First-principles data

HS$_{2}$Br$_{3}$ (space group #1) by rev-vdW-DF2 → calculated density 3.02 g/cm^3
Sn$_{2}$Mg$_{6}$Ge (space group #164) by r2SCAN → calculated density 3.46 g/cm^3, energy above the convex hull of competing phases 14 meV atom⁻¹, atomization energy per atom 2.57 eV/atom
CuCa (space group #11) by r2SCAN → calculated density 3.65 g/cm^3, energy above the convex hull of competing phases -10 meV atom⁻¹, atomization energy per atom 3.10 eV/atom, DOS at the Fermi level 0.48 per eV per atom [experiment: density = 3.53 g/cm³ (β, X-ray diffraction)]
ZnLaPO (space group #129) by r2SCAN → calculated density 5.75 g/cm^3, energy above the convex hull of competing phases -111 meV atom⁻¹, atomization energy per atom 5.00 eV/atom